With r2SCAN on HSE06 geometries, we obtain for Nb on Hf's site next to Sc on Hf's site in monoclinic HfO2 (P21/c) (charge -1, spin 1/2, about C1 symmetry, nucleus: Hf with 7 O at 2.05 to 2.25 Å, 3.4 Å from the atom with the most spin) (remark: hardly checked against measurements for such a metal; the isotropic part lacks core polarization) a ¹⁷⁷Hf isotropic hyperfine parameter a_iso of 4.24 MHz and an axial part (A∥ − A_iso)/2 of the ¹⁷⁷Hf hyperfine tensor of 0.51 MHz.